Nb<sub>2</sub>PtLi<sub>3</sub> in Pmm2; HSE06; near-Fermi-level density of states (DOS, window half-width ≈ 0.2 eV) 0.386 states/eV per atom
Ni<sub>2</sub>CuSn<sub>4</sub> in R-3m; AM05; near-Fermi-level density of states (DOS, window half-width ≈ 0.2 eV) 0.355 states/eV per atom
FeIr6Cu in P4/mmm, on the lattice of FePt6Cu; PBEsol; near-Fermi-level density of states (DOS, window half-width ≈ 0.2 eV) 1.380 states/eV per atom; near-E<sub>F</sub> spin polarization 17.70 %; largest local magnetic moment (spin contribution) 2.571 Bohr magnetons; orbital magnetic moment of the most magnetic element 0.122 Bohr magnetons
Ir2Rh3Ag in P3m1; r²SCAN; near-Fermi-level density of states (DOS, window half-width ≈ 0.2 eV) 1.228 states/eV per atom